{"formula": "amorphous SiO2 with 4.1 OH per nm²", "case": "etch step (*O)2Si(OH)2 + H2O(g) + H2O(g) → (*O)Si(OH)3 + *OH + H2O(g) (H2O breaking the Si-O back bond, with a second H2O as the proton's relay), at a site where one Si atom starts bonded to O at 1.60, O at 1.63, O at 1.64, O at 1.64 Å, 1.45 nm² cell", "xc": "RPBE//r2SCAN+rVV10", "remark": "not checked against measurements; a better way to the gas may need less; one patch of a glass that a learned potential made; one site of one small amorphous model; the surface is metastable, as it has a lower form", "product desorption energy [eV]": 0.31}